CuAu-I ordered InGaAs2 (space group P-4m2, #115), defect pair of an As vacancy defect and H in an interstitial position, In/Ga alternating (001) planes as a model of a mostly random alloy, q = +2, C_2v site symmetry by PBEsol at r2SCAN's lattice (remark: the structure may be metastable in r2SCAN) -> mean H–In distance over 2 neighbors of the defect H atom in a 64-site cell with one k-point 2.008 Å